DFT results

crystal; space group; theory; average Bader volume of Ba [Å³]; average Bader volume of Al [Å³]; average Bader volume of Se [Å³]
monoclinic Ba3Al2Se6; C2/c; r²SCAN+rVV10; 28.2; 5.9; 39.0